hydroxylated monoclinic ZrO2(-111), with 4.5 bridging OH per nm², surface Zr atom (bonded to 6 O, and to O of the adsorbate; 1.6 Å below the adsorbate-free surface's top heavy atom; one of 2 alike) beside intact adsorbed Si(nPr)(OMe)3, coverage 0.75 per nm² by PBEsol ΔSCF on r²SCAN+rVV10 geometries (remark: its lab check passed, but had no case like this; its calibration, in a metal, may not carry over; a bond of the surface opens; less sure for a transition metal in a compound) -> E_B(Zr 3d5/2) (adsorbate-free surface E_vac = 0, calibrated to one experimental line) 185.84 eV